- 2H-stacked WSe<sub>2</sub> (P63/mmc) in which tantalum substitutes for 2% of the tungsten atoms (impurity density 3.2×10²⁰ cm⁻³), bulk layered crystal, periodic array of neutral dopants, at the undoped r2SCAN+rVV10 lattice, no spin-orbit coupling: LAK on r2SCAN+rVV10 geometries (remark: the same calculation in HSE06 missed its lab check) m*<sub>opt</sub> along c (rigid-band model of the undoped host at the same hole density) 0.886 m_0, m*<sub>opt</sub> ⊥ c (rigid-band model of the undoped host at the same hole density) 0.801 m_0
- SnO<sub>2</sub> (P42/mnm) doped on the O site at an atomic ratio Br/(Br+O) of 3.12% (1.7×10²¹ cm⁻³), periodic array of neutral dopants, at the undoped r2SCAN lattice, site symmetry m, no spin-orbit coupling: HSE06 on r2SCAN geometries (remark: this method missed its lab check; another form is close in energy, and other methods may prefer it) optical effective mass along the c axis (undoped host, rigid bands, same electron concentration) 0.376 m_0, free-carrier optical mass for light polarized perpendicular to c (rigid-band host, equal electron concentration) 0.463 m_0
- 2H-stacked WSe<sub>2</sub> (P63/mmc) in which arsenic substitutes for 2.08% of the selenium atoms (impurity density 6.7×10²⁰ cm⁻³), bulk layered crystal, periodic array of neutral dopants, at the undoped r2SCAN+rVV10 lattice, no spin-orbit coupling: LAK on r2SCAN+rVV10 geometries (remark: the same calculation in HSE06 missed its lab check) m*<sub>opt</sub> along c (rigid-band model of the undoped host at the same hole density) 1.14 m_0, m*<sub>opt</sub> ⊥ c (rigid-band model of the undoped host at the same hole density) 0.730 m_0
- 2H-stacked MoS<sub>2</sub> (P63/mmc) in which phosphorus substitutes for 2.08% of the sulfur atoms (impurity density 7.7×10²⁰ cm⁻³), bulk layered crystal, periodic array of neutral dopants, at the undoped r2SCAN+rVV10 lattice, no spin-orbit coupling: TASK on r2SCAN+rVV10 geometries (remark: the same calculation in HSE06 missed its lab check) m*<sub>opt</sub> along c (rigid-band model of the undoped host at the same hole density) 1.02 m_0, m*<sub>opt</sub> ⊥ c (rigid-band model of the undoped host at the same hole density) 0.748 m_0
- 2H-stacked WSe<sub>2</sub> (P63/mmc) in which tantalum substitutes for 3.12% of the tungsten atoms (impurity density 5.0×10²⁰ cm⁻³), bulk layered crystal, periodic array of neutral dopants, at the undoped r2SCAN+rVV10 lattice, no spin-orbit coupling: TASK on r2SCAN+rVV10 geometries (remark: the same calculation in HSE06 missed its lab check) m*<sub>opt</sub> along c (rigid-band model of the undoped host at the same hole density) 1.17 m_0, m*<sub>opt</sub> ⊥ c (rigid-band model of the undoped host at the same hole density) 0.732 m_0
- heavily boron-doped Si<sub>3</sub>Ge (P-4m2) with 12.5% germanium-site substitution (1.5×10²¹ cm⁻³), ordered alloy, periodic array of neutral dopants, at the undoped r2SCAN lattice, no spin-orbit coupling: TASK on r2SCAN geometries (remark: the same calculation in HSE06 missed its lab check) m*<sub>opt</sub> along c (rigid-band model of the undoped host at the same hole density) 0.344 m_0, m*<sub>opt</sub> ⊥ c (rigid-band model of the undoped host at the same hole density) 0.343 m_0
- heavily scandium-doped ZnO (P63mc, 6.25% of the zinc replaced, 2.6×10²¹ dopant atoms/cm³), periodic array of neutral dopants, at the undoped r2SCAN lattice, no spin-orbit coupling: r2SCAN (remark: the same calculation in HSE06 missed its lab check) optical effective mass along the c axis (undoped host, rigid bands, same electron concentration) 0.570 m_0, free-carrier optical mass for light polarized perpendicular to c (rigid-band host, equal electron concentration) 0.592 m_0
- 2H-stacked WSe<sub>2</sub> (P63/mmc) in which niobium substitutes for 3.12% of the tungsten atoms (impurity density 5.0×10²⁰ cm⁻³), bulk layered crystal, periodic array of neutral dopants, at the undoped r2SCAN+rVV10 lattice, no spin-orbit coupling: r2SCAN on r2SCAN+rVV10 geometries (remark: the same calculation in HSE06 missed its lab check) m*<sub>opt</sub> along c (rigid-band model of the undoped host at the same hole density) 1.22 m_0, m*<sub>opt</sub> ⊥ c (rigid-band model of the undoped host at the same hole density) 0.778 m_0
- Al-substituted 4H-SiC (P63mc, dopant concentration 7.6×10²⁰ cm⁻³, 1.56% of Si positions), periodic array of neutral dopants, site beside 4 C (hexagonal), at the undoped r2SCAN lattice, site symmetry 3m, no spin-orbit coupling: TASK on r2SCAN geometries (remark: the same calculation in HSE06 missed its lab check; another form is close in energy, and other methods may prefer it) m*<sub>opt</sub> along c (rigid-band model of the undoped host at the same hole density) 0.990 m_0, m*<sub>opt</sub> ⊥ c (rigid-band model of the undoped host at the same hole density) 1.08 m_0
- 2H-stacked MoS<sub>2</sub> (P63/mmc) in which phosphorus substitutes for 1% of the sulfur atoms (impurity density 3.7×10²⁰ cm⁻³), bulk layered crystal, periodic array of neutral dopants, at the undoped r2SCAN+rVV10 lattice, no spin-orbit coupling: LAK on r2SCAN+rVV10 geometries (remark: the same calculation in HSE06 missed its lab check) m*<sub>opt</sub> along c (rigid-band model of the undoped host at the same hole density) 0.886 m_0, m*<sub>opt</sub> ⊥ c (rigid-band model of the undoped host at the same hole density) 0.736 m_0
- SnO<sub>2</sub> (P42/mnm) doped on the O site at an atomic ratio H/(H + O) = 1.04% (5.7×10²⁰ cm⁻³), periodic array of neutral dopants, at the undoped r2SCAN lattice, no spin-orbit coupling: TASK on r2SCAN geometries (remark: the same calculation in HSE06 missed its lab check) optical effective mass along the c axis (undoped host, rigid bands, same electron concentration) 0.317 m_0, free-carrier optical mass for light polarized perpendicular to c (rigid-band host, equal electron concentration) 0.383 m_0
- 2H-WSe<sub>2</sub> (P63/mmc) with 6.25% of the Se atoms replaced by P (2.0×10²¹ cm⁻³), bulk layered crystal, periodic array of neutral dopants, at the undoped r2SCAN+rVV10 lattice, no spin-orbit coupling: r2SCAN on r2SCAN+rVV10 geometries (remark: the same calculation in HSE06 missed its lab check) m*<sub>opt</sub> along c (rigid-band model of the undoped host at the same hole density) 1.45 m_0, m*<sub>opt</sub> ⊥ c (rigid-band model of the undoped host at the same hole density) 0.760 m_0